{"compound": "hafnium titanate", "space_group": "C2/m, No. 12", "system": "-2.4% equibiaxial strain in (001)", "method": "DFT (PBEsol)", "longest Hf bond length in the first coordination shell [angstrom]": 2.156, "strain perpendicular to the (001) plane [%]": 2.632}
{"compound": "InGaAl2Sb4", "space_group": "Pmm2, No. 25", "system": "under 3 GPa", "method": "PET-OMAD-S (machine-learned potential)", "lowest ω_opt(Γ) (< 0 if imaginary) [cm^-1]": 35.75}